DFT results

cleavage of fluorine from surface-bound AlFI, with AlI and F both staying adsorbed, on Al3Ta(110) terminated by aluminum by harmonic transition-state theory on rev-vdW-DF2 (remark: this method missed its lab check on barriers; the surface itself rearranges) -> log10 of the reverse rate coefficient in s⁻¹ per surface site at 300 °C, for unit coverages of the reacting species 12.1
reaction in which H3PO4 cleaves the Ge–N bond of Ge(OH)3-NHGe(OH)3, a model fragment of an oxidised germanium nitride surface, in an aqueous medium, 3 extra explicit H2O, [etchant] = 1 M, associative pathway by LC-ωPBE-D3(BJ)/SMD//B3LYP-D4 (remark: this method missed its lab check) -> Gibbs free energy of the reactant complex relative to the separated reactants at 25 °C 11.6 kJ mol⁻¹, Gibbs free energy change at 25 °C from the separated reactants to transition state 1 (Ge-O bond-forming step) 16.6 kJ mol⁻¹, relative Gibbs energy of the intermediate adduct (25 °C, separated reactants taken as zero) -8.7 kJ mol⁻¹, G(TS2) − G(separated reactants) for the Ge–N bond-breaking step at 25 °C 8.4 kJ mol⁻¹, Gibbs free energy of the product complex relative to the separated reactants at 25 °C -28.8 kJ mol⁻¹
cubic Si in Fd-3m, pulled along [100] under a steady isostatic pressure of 4 GPa, otherwise free to deform, stress and strain zeroed after pressurization by r²SCAN (remark: on a k-mesh that may miss the band edges) -> calculated band gap at 27.5% tensile strain 0.00 eV, calculated band gap at 30% tensile strain 0.00 eV
adsorbate-free Si(001)-(2×1), reaction Si2H6(g) → Si2H5* + H* (dissociative adsorption; Si2H5 goes to the Ga atom and H to the Si atom) at the two atoms of one dimer (bare Si and bare Ga), periodic surface cell, 2.36 nm² by rev-vdW-DF2//r²SCAN+rVV10 (remark: r2SCAN+rVV10 missed its lab check on barriers; one fragment hasn't reached its own site) -> activation barrier from the adsorbed state 0.42 eV, transition-state energy relative to the separated reactants -0.12 eV, overall kinetic barrier (largest cumulative energy climb between any state and a later one) 0.42 eV
SiH2Cl2(ads) → SiH2Cl(ads) + Cl(ads) on the Mo(110) surface by optB88-vdW//rev-vdW-DF2 (remark: not checked against measurements) -> reaction energy relative to isolated adsorbed species, without coadsorbate interactions -0.93 eV
bare GaN(10-10), surface N atom (bonded to 3 Ga, and to Si of the adsorbate; 0.2 Å above the adsorbate-free surface's top heavy atom) beside reacted SiMe3Cl (split into C2H6ClSi (on Ga and N) and CH3 (on Ga)), coverage 1.01 per nm² by HSE06 ΔSCF on r²SCAN+rVV10 geometries (remark: its lab check passed, but had no case like this; other products may be lower) -> N 1s core-electron binding energy (CEBE) from the adsorbate-free substrate's vacuum level on a scale anchored to one measured line 402.48 eV, nitrogen 1s core-electron binding energy shift (ΔCEBE) from the same level in the substrate 0.69 eV
ZrO2/SiO2 gate stack on Si(001), O atom (bonded to 4 Zr at 2.12 to 2.35 Å; 4.0 Å into the amorphous ZrO2 from the SiO2/ZrO2 interface nearest the channel's upper face) in a stack by r²SCAN ΔSCF on HSE06 geometries (remark: atoms' shifts narrowly missed their lab check; one small model of the interface; a final state kept from drawing electrons into an empty level; includes this model's interface dipole) -> O 1s core-electron binding-energy shift ΔE_b against the interior average of the amorphous SiO2 on the top face of the channel -1.67 eV
amorphous InGaZnO4, In atom (bonded to 5 O; 3.38 Å from the defect) at an O vacancy holding one H (charge -1; as H on metal; the missing O was bonded to 2 In and 1 Ga; nearest metals Ga at 2.1 Å, Ga at 2.3 Å, In at 2.6 Å, In at 2.8 Å and In at 3.5 Å) by LAK on r²SCAN geometries (remark: such values missed their lab check, which had only other elements; a learned potential made the glass; it may ionize in a larger cell; metals trap two of the electrons, and in HSE06 such forms are almost never as stable as charge +1) -> ¹¹⁵In quadrupole coupling C_Q (eQV_zz/h) -239 MHz